{"compound": "Ti(NMe2)4 adsorbed on hydroxylated bixbyite In2O3(111), with 3.4 bridging OH per nm²", "system": "coverage 0.56 × 10¹⁴ cm⁻², molecular state", "method": "r2SCAN+rVV10", "remark": "a bond of the surface opens", "E_def,surf [eV]": 1.72, "distortion energy of the adsorbate, E_dist,ads [eV]": 2.24, "interaction energy of the deformed adsorbate and surface [eV]": -5.77, "non-local van der Waals contribution to the adsorption energy [eV]": -0.98}
{"compound": "Co", "space_group": "Fm-3m, cubic", "system": "free-standing 1.27 nm diameter [110] nanowire, 30-atom repeat unit", "method": "r2SCAN on rescaled PBEsol geometries", "density of states at the Fermi level [states/(eV atom)]": 0.760}